Calculated properties

PBEsol at r2SCAN's lattice run on zinc-blende GaAs (F-43m), Be on Ga's site next to Sn on Ga's site, charge 0, Cs symmetry, local vibrational mode: the 2nd highest of 3 finished: vibrational wavenumber in the harmonic approximation using a cell with 64 sites and a single k point = 495 cm^-1
r2SCAN+rVV10 run on α-cristobalite SiO2(101) surface with 4.9 single silanol groups per nm², band of the Mo-C stretch of CH2 bonded to C and Mo (one mode per cell) at the reacting site after the step O-MoCl4* + BEt3 → O-MoEtCl3* + BEt2Cl (earlier: MoCl5 binds at O-H and loses Cl as HCl), 1.6 nm² cell (remark: such values missed their lab check in r2SCAN+rVV10; the product may have lower forms) finished: harmonic vibrational frequency = 521 cm^-1, harmonic freq. (deuterated, H → D) = 473 cm^-1
PBEsol at r2SCAN's lattice run on hexagonal La2O3 (No. 164), complex of Ge on the La site and Al on the La site, charge -3, at a 4-fold site of O, C1 symmetry, local vibrational mode: the highest of 4, mainly a stretch of O-Al (remark: its lab check passed, but had no case like this) finished: harmonic frequency = 701 cm^-1
rev-vdW-DF2 run on pristine Ru(0001) slab, band of the skeletal bend at C bonded to O and Ru (mixed with the skeletal bend at Ru bonded to C and 9 Ru; 2 modes per cell) at the reacting site after the step CoCp(CO)2 → Co(C5H5)(CO)* + CO*, 1.0 nm² cell (remark: such values missed their lab check in r2SCAN+rVV10; the product may have lower forms) finished: harmonic vibrational frequency (intensity-weighted average) = 412 cm^-1